Computed values

barium monoferrite (BaFe2S4)
functional: r²SCAN
net spin moment: 0.00 μ_B/atom

Ba2LuO4 (I4/mmm)
functional: r²SCAN
net spin moment: 0.14 μ_B/atom

PaSeBr (Pmmn)
functional: r²SCAN+rVV10
net spin moment: 0.00 μ_B/atom

Sr7Ir4O19 (P-1)
functional: r²SCAN
net spin moment: 0.00 μ_B/atom